DFT results

PBEsol run on Fe3Co4Pt2Ni in P4mm, tetragonal finished: density of states within about 0.4 eV of the Fermi energy = 0.953 states/eV per atom, electron spin polarization in an energy window around EF = -55.68 %, highest spin moment of any atom = 2.795 μ_B
r²SCAN+SOC run on Ta16V2N9 in Cm, monoclinic, large pair separation finished: density of states within about 0.4 eV of the Fermi energy = 0.390 states/eV per atom, E_int of the pair (< 0 for attraction) = -0.043 eV
HSE06 run on W5MoAl2 in P-4m2, tetragonal finished: density of states within about 0.4 eV of the Fermi energy = 0.327 states/eV per atom
HSEsol run on Ti4V2C3N3 in P3m1, trigonal, neutral C_{i}, 48-atom supercell finished: density of states within about 0.4 eV of the Fermi energy = 0.302 states/eV per atom
optB88-vdW run on HfNb2Zr3GeSi2 in Amm2, orthorhombic finished: density of states within about 0.4 eV of the Fermi energy = 0.539 states/eV per atom
BEEF-vdW run on Cu3AsSe4 in I-42m, B substituting for Cu (site 1 of 2), 1 in 12 finished: density of states within about 0.4 eV of the Fermi energy = 0.436 states/eV per atom
HSE06 run on FePdP in P4/nmm, S substituting for P, 1 in 8 finished: density of states within about 0.4 eV of the Fermi energy = 0.477 states/eV per atom
HSE12s run on Co2HfCSi in Cmcm finished: density of states within about 0.4 eV of the Fermi energy = 0.520 states/eV per atom
HSE06 run on Hf3TiIn in Cmcm, orthorhombic finished: density of states within about 0.4 eV of the Fermi energy = 0.700 states/eV per atom, Voigt–Reuss–Hill shear modulus = 53.17 GPa, polycrystalline Young's modulus (Hill) = 137.0 GPa, Poisson's ratio (Voigt–Reuss–Hill average) = 0.288
HSE06 run on Ta4NbV3C8 in Pmm2, orthorhombic, B_{C} (site 4 of 6), substitution level 1/16 finished: density of states within about 0.4 eV of the Fermi energy = 0.280 states/eV per atom
r2SCAN run on SnGeIn4Se8 in R3m, rhombohedral finished: density of states within about 0.4 eV of the Fermi energy = 0.228 states/eV per atom
PBEsol run on Hf5AgSn3 in P6_3/mcm, hexagonal, Y_{Hf} (7-fold site), substitution level 1/20 finished: density of states within about 0.4 eV of the Fermi energy = 0.692 states/eV per atom